Computed values

| crystal | case | theory | remark | ⁶⁷Zn quadrupole coupling constant (C_Q) [MHz] | quadrupolar asymmetry |
|---|---|---|---|---|---|
| InGaZnO4 with an amorphous structure | Zn atom (neighbours O at 1.90, 1.96 and 2.10 Å; H at 1.72 Å; nearest metal Zn at 2.94 Å; 1.72 Å from the defect) at an O vacancy holding one H (charge -1; as H on metal; the missing O was bonded to 3 In and 1 Zn; nearest metals In at 2.1 Å, Zn at 2.3 Å, In at 2.5 Å, In at 2.8 Å and Ga at 3.0 Å) | r²SCAN | such values missed their lab check; a learned potential made the glass; it may ionize in a larger cell; metals trap two of the electrons, and in HSE06 such forms are almost never as stable as charge +1; includes a lasting rearrangement of the glass | 23.7 | 0.14 |